First-principles data

Calculations on the reaction [C5H7O2]* + HfCl4 → Cl* + [C5H7O2]HfCl3* at a full inhibitor layer of acetylacetone (enol) (bound by Hacac + OH* → C5H7O2* + H2O; 3.3 per nm²) on amorphous HfO2 surface with an OH density of 6.7 nm⁻² (1.19 nm² surface unit cell, gas-phase pressure of 10 Pa) with transition-state theory on HSE06-D3(BJ)//r2SCAN+rVV10 (remark: not checked against measurements; from a constrained structure, not a true saddle; in the adsorbed product the ligand only bridges to the surface; one patch of a glass that a learned potential made; the product can fall back, so it assumes a further step that takes 1 s; the top may be a constrained point on the way into the layer; with estimated vibrations) yield a log10 of the net rate per site in s⁻¹ at 350 °C, ignoring competing reactions of 2.2. Calculations on Mo(CO)6 adsorbed on a full inhibitor layer of acetic acid (bound by AcOH → C2H3O2* + ½ H2; 5.6 per nm²), less one molecule per cell, on clean TiN(100) (surface cell area 1.78 nm²) with transition-state theory on optB88-vdW//r2SCAN+rVV10 (remark: not checked against measurements; with estimated vibrations) yield an Arrhenius activation energy of molecular desorption at 250 °C of 1.03 eV, a log10 of the rate coefficient for molecular desorption in s⁻¹ at 150 °C of 7.4, a log10 of the rate coefficient for molecular desorption in s⁻¹ at 250 °C of 9.7 and a log10 of the rate coefficient for molecular desorption in s⁻¹ at 350 °C of 11.3. Calculations on the reaction N-H* + Hf(MeCp)2Me(OMe) → N-Hf(MeCp)2(OMe)* + CH4 (Hf(MeCp)2Me(OMe) = methoxo(methyl)bis(methylcyclopentadienyl)hafnium) on α-cristobalite SiO2(101) with 4.9 NH2 per nm² (1.63 nm² cell) with HSE06-D3(BJ)//r2SCAN+rVV10 (remark: r2SCAN+rVV10 missed its lab check on barriers; the slab has a lower form; the surface is metastable, as it has a lower form) yield a ΔE‡ (from the adsorbed state) of 1.42 eV and a transition-state energy referenced to the reactants at infinite separation of 0.38 eV. With r2SCAN+rVV10, we obtain for the reaction [C4H9S]* + MoO2Cl2 → Cl* + [C4H9S]MoO2Cl* at a full inhibitor layer of butanethiol (bound by BuSH → C4H9S* + ½ H2; 6.1 per nm²) on bare (110) face of tungsten (surface cell area 1.48 nm²) (remark: not checked against measurements) a reaction energy to the adsorbed products, relative to the separated reactants of -1.32 eV and a reaction energy to the fully separated products, referenced to the separated reactants of 2.37 eV. Calculations on the reaction [C2H5S]* + Hf(NMe2)4 → NMe2* + [C2H5S]Hf(NMe2)3 (Hf(NMe2)4 = tetrakis(dimethylamido)hafnium) at a full inhibitor layer of diethyl disulfide (bound by Et2S2 → 2 C2H5S*; 2.5 per nm²), less one molecule per cell, on bare (0001) face of ruthenium (surface cell area 1.57 nm²) with optB88-vdW//r2SCAN+rVV10 (remark: not checked against measurements) yield a reaction energy to the adsorbed products, relative to the separated reactants of -0.38 eV.